Simulation summary

- Al6Sb4Te3 in R3, rhombohedral, (11-23)-oriented surface: r²SCAN+rVV10 (remark: perhaps lowered by a distortion) surface energy 0.73 J/m^2
- CaCuP in P63/mmc, (11-24) surface: r²SCAN+rVV10 surface energy 1.21 J/m^2
- AgTiS2 in P63/mmc, hexagonal, (20-21)-oriented surface: r2SCAN surface energy 0.53 J/m^2
- hexagonal V2N, (10-10)-oriented surface: r2SCAN surface energy 3.02 J/m^2
- NiPd3Si4 in P21/m, monoclinic, (10-2)-oriented surface, non-spin-polarized: r2SCAN surface energy 1.48 J/m^2
- Na6LiSc14As7S14 in R-3, rhombohedral, (12-35)-oriented surface: r²SCAN+rVV10 surface energy 0.83 J/m^2
- KCaAu10 in Pmmm, orthorhombic, (001)-oriented surface: r2SCAN surface energy 0.69 J/m^2
- CuAl2Si2As5 in C2, (150) surface: r2SCAN (remark: may be polar) surface energy 0.82 J/m^2
- Li4CuAgSb2 in I-42d, tetragonal, (111)-oriented surface: r²SCAN+rVV10 surface energy 0.71 J/m^2
- Gd2GeO5 in P21/c, monoclinic, (10-1)-oriented surface: r2SCAN surface energy 0.78 J/m^2
- Ag(C3H4N2)2(BF4) in P-1, (011) surface: r²SCAN+D4 surface energy 0.10 J/m^2
- half-Heusler ScNiSb, (110)-oriented surface, non-spin-polarized: r2SCAN surface energy 1.52 J/m^2